{"formula": "Sn2Mo2SSe7", "sg": "P3m1", "xc": "vdW-DF-C09", "density of states within about 0.4 eV of the Fermi level [states/eV per atom]": 0.368}
{"formula": "Re7B3 (rhenium boride)", "sg": "P6_3mc, hexagonal", "case": "point defect S(B), 16.7% S", "xc": "RPBE", "density of states within about 0.4 eV of the Fermi level [states/eV per atom]": 0.571}